Computed values

MoSeS (P-3m1, No. 164), +2.4% equibiaxial strain in (0001)
functional: PBE+D3(BJ)
lattice parameter a: 3.289 Å
unit cell dimension c: 12.30 Å
density: 5.965 g cm⁻³
mean NN distance: 2.462 Å
minimum distance from Se to its nearest neighbors: 2.538 Å
longest Se bond length in the first coordination shell: 2.538 Å

InGa3Al2P2As4 (P1, No. 1), under uniaxial strain of -2% in the [100] direction
functional: DFT-PBEsol
lattice parameter a: 6.788 Å
b-axis lattice constant: 6.914 Å
unit cell dimension c: 6.966 Å
density: 4.560 g cm⁻³
mean NN distance: 2.401 Å
minimum distance from As to its nearest neighbors: 2.419 Å

WS3 (P4/nmm), at 1.5 GPa
functional: PBE+D3(BJ)
lattice parameter a: 6.280 Å
unit cell dimension c: 5.451 Å
density: 4.326 g cm⁻³
mean NN distance: 2.210 Å
minimum distance from W to its nearest neighbors: 2.121 Å
longest W bond length in the first coordination shell: 2.299 Å

MnCoV4O12 (C2)
functional: PBE+U
lattice parameter a: 10.26 Å
b-axis lattice constant: 9.208 Å
unit cell dimension c: 5.928 Å
conventional unit cell angle β: 111.0 deg